[DFT (r2SCAN)] F₆NbV in Fm3̄m, Hf-on-Nb substitution (Hf(Nb)), 1-in-4 replacement (remark: not the ground state): lattice parameter a = 8.065 Å, average bond length at the dopant site (6 nearest neighbors) = 1.994 Å, change in average atomic volume = 0.877 %
[HISS] AlCr₄Nb₅ in P4/mmm, (101) slab, 12.2 Å thick film: DOS near EF (about ±0.2 eV) = 0.474 states/eV per atom, near-EF spin polarization = -36.51 %, maximum local spin moment = 4.003 Bohr magnetons
[PET-OMat-S (machine-learned potential)] In₁₁Sr₃ in C2/m, Tl-on-In substitution (Tl(In)) (10-fold site), 1-in-22 replacement: substitutional energy = 0.12 eV
[N12] HfCo6Zn5, (010) film, about 12 Å thick ({110} on the underlying cubic axes), with In for the outermost Zn (remark: doubtful): magnetic moment = 0.00 Bohr magnetons per atom